{"compound": "In₂TeSe", "space_group": "P3m1", "system": "P3m1 configuration, 17% heteroatomic pairs", "method": "PET-MAD-S 1.6+D3(BJ) (machine-learned potential)", "V/N [A^3/atom]": 32.1}
{"compound": "HgMg₅Se₄Te₂", "space_group": "P3m1", "method": "EV93", "remark": "doubtful", "average electronic part of the relative permittivity": 5.428, "polarization-averaged long-wavelength refractive index": 2.330}
{"compound": "Ti₃Ir", "space_group": "Fm3̄m", "method": "DFT (LDA)", "remark": "not the ground state; doubtful: it includes the strain energy of another functional's geometry", "total energy with respect to the Pm3̄n structure [meV/atom]": 69.54}
{"compound": "In₂Ge₂S₇", "space_group": "C2/m", "method": "DFT-PBEsol", "enthalpy of formation [eV/atom]": -0.24}
{"compound": "CSe2", "space_group": "P42/mnm", "system": "started as P42/mnm", "method": "rVV10", "Hill shear modulus [GPa]": 2.17, "polycrystalline Young's modulus (Hill) [GPa]": 5.97, "total energy with respect to the Pbcn structure [meV/atom]": 13.47, "ν (Hill average)": 0.376}
{"compound": "Ru3Co2", "space_group": "I4/mmm", "system": "+2.4% uniaxial strain along [001], other dimensions held", "method": "DFT-r2SCAN", "remark": "doubtful: it relaxed to a cell whose proportions differ from the given one's by over 8%", "net magnetic moment μ [μ_B/atom]": 1.06}
{"compound": "Sc₅SeP₄", "space_group": "R3̄m", "method": "MACE-MPA-0 (machine-learned potential)", "V/N [A^3/atom]": 19.1}
{"compound": "Fe₅Ga", "space_group": "P4/mmm", "system": "cell parameters taken from Fe₅Si", "method": "DFT-PBEsol", "remark": "doubtful: it relaxed to a cell whose proportions differ from the given one's by over 8%", "net magnetic moment μ [μ_B/atom]": 1.49}
{"compound": "Ti2Fe3Co2", "space_group": "Cm", "method": "DFT-PBEsol", "remark": "doubtful", "V/N [A^3/atom]": 11.9}
{"compound": "Fe₂CoGe", "space_group": "P4/mmm", "method": "HSE03", "remark": "doubtful", "V/N [A^3/atom]": 12.9}
{"compound": "Sc₂Au₂Zn₃", "space_group": "C2/m", "system": "+2.4% (100) biaxial strain", "method": "DFT-r2SCAN", "V/N [A^3/atom]": 17.9}
{"compound": "Tl₄Ga₄SeSTe₆", "space_group": "Pm", "method": "BEEF-vdW", "D(E) averaged from about 0.4 eV below to about 0.4 eV above E_F [states/eV per atom]": 0.325}
{"compound": "CsHI₂", "space_group": "I4/mcm", "system": "-0.5% uniaxial deformation along [100]", "method": "DFT-HSE06", "electron effective mass [m_0]": 0.66}
{"compound": "Co₂RuNi₂Al₅", "space_group": "P4mm", "system": "-1.5% uniaxial deformation along [001]", "method": "DFT-PBEsol", "V/N [A^3/atom]": 11.8}
{"compound": "CoNi7", "space_group": "Fm-3m", "method": "DFT-HSE06", "D(E) averaged from about 0.2 eV below to about 0.2 eV above E_F [states/eV per atom]": 0.444, "spin polarization near E_F [%]": -45.57, "maximum local spin moment [μB]": 2.121}
{"compound": "Hf₃Pt₂NiAl₃", "space_group": "P6̄2m", "system": "+0.8% uniaxial deformation along [0001]", "method": "DFT (LDA)", "calculated band gap [eV]": 0.00}
{"compound": "Hf₂PdSi₂", "space_group": "P4/mbm", "method": "SevenNet-l3i5 (machine-learned potential)", "lowest zone-center optical phonon frequency (negative if imaginary) [1/cm]": 59.10}
{"compound": "ScVTa2O8", "space_group": "P2", "system": "+3% biaxial strain in the (001) plane", "method": "DFT-PBEsol", "D(E) averaged from about 0.4 eV below to about 0.4 eV above E_F [states/eV per atom]": 0.304, "spin polarization near E_F [%]": 99.98, "maximum local spin moment [μB]": 1.768, "strain energy E_s [meV/atom]": 19.18, "mean in-plane stress σ_∥ (positive = tensile) [GPa]": 9.068}
{"compound": "Ag₂GaSbSe₄", "space_group": "Cmme", "method": "DFT-PBEsol", "D(E) averaged from about 0.4 eV below to about 0.4 eV above E_F [states/eV per atom]": 0.295}
{"compound": "HfPd2O6", "space_group": "P-31m", "method": "DFT (LDA)", "K_0 [GPa]": 239}
{"compound": "Bi₃GaS₃Te₃", "space_group": "Pm", "method": "rev-vdW-DF2", "calculated band gap [eV]": 0.42}
{"compound": "SOCl₂", "space_group": "P2₁/c", "method": "r2SCAN+D3(BJ)", "remark": "doubtful", "direction-averaged hole mass m_h (harmonic mean) [m_0]": 4.413}
{"compound": "W₂MoSe₄Te₂", "space_group": "P3m1", "method": "vdW-DF-C09", "calculated smallest valence-to-conduction band gap at the same k-point [eV]": 0.793}
{"compound": "In₃GaAs₃P", "space_group": "P4/mmm", "method": "DFT-HSE06", "D(E) averaged from about 0.2 eV below to about 0.2 eV above E_F [states/eV per atom]": 0.440}
{"compound": "BaCu₂S₂", "space_group": "I4/mmm", "system": "+0.75% uniaxial deformation along [110]", "method": "DFT-r2SCAN", "remark": "doubtful: the differences between the cells may be largely numerical noise or rounding", "lowest zone-center optical phonon frequency (negative if imaginary) [1/cm]": 72.03}
{"compound": "FeSnAl", "space_group": "I4mm", "method": "PET-OMat-S (machine-learned potential)", "enthalpy of formation [eV/atom]": 0.05}
{"compound": "GeSb2Se2Te2", "space_group": "R-3m", "method": "SevenNet-l3i5 (machine-learned potential)", "lowest zone-center optical phonon frequency (negative if imaginary) [1/cm]": -60.06}
{"compound": "Ta₄VW₅", "space_group": "P4/mmm", "method": "PET-OMat-S (machine-learned potential)", "K_0 [GPa]": 238}
{"compound": "Y3In3ZrTe8", "space_group": "R-3m", "method": "PET-OMAD-S (machine-learned potential)", "V/N [A^3/atom]": 32.7}
{"compound": "Cr₂NiPt₅", "space_group": "I4/mmm", "method": "DFT-PBEsol", "K_0 [GPa]": 254}
{"compound": "Er₅Ni₂Sb", "space_group": "I4/mcm", "method": "DFT-PBE", "enthalpy of formation [eV/atom]": -0.55}
{"compound": "Sr₃Au₂Sn₃Pb", "space_group": "P1", "system": "Cm configuration, 67% heteroatomic pairs", "method": "DFT-HSE06", "D(E) averaged from about 0.4 eV below to about 0.4 eV above E_F [states/eV per atom]": 0.314}